CaCu5 (space group #191) (-0.5% equibiaxial strain in (11-20)) was studied in DFT (PBEsol), where its average DOS within approximately ±0.2 eV of the Fermi level equals 0.436 states/eV per atom and its elastic strain energy equals 0.666 meV/atom.

Within PBE+D3(BJ), VWS3Se (space group P3m1) is found to have an average DOS within approximately ±0.2 eV of the Fermi level of 0.353 states/eV per atom, a spin polarization around the Fermi energy of -43.65 %, a largest local magnetic moment (spin contribution) of 0.696 μ_B, a direction-averaged ω_p of 1.649 eV, an ω_p (basal plane) of 1.855 eV and an ω_p ∥ c of 1.129 eV.

HfNbN2 (space group #187) (ε_[11-20] = +1%, uniaxial) was studied in DFT (PBEsol), where its average DOS within approximately ±0.2 eV of the Fermi level equals 0.348 states/eV per atom, its avg. Fermi velocity v_F equals 4.639 10⁵ m/s, its elastic strain energy equals 1.561 meV/atom and its tension-positive uniaxial stress equals 4.489 GPa.

Within DFT (PBE), Lu3ZrS4 (space group #221) (remark: doubtful) is found to have an average DOS within approximately ±0.2 eV of the Fermi level of 0.585 states/eV per atom.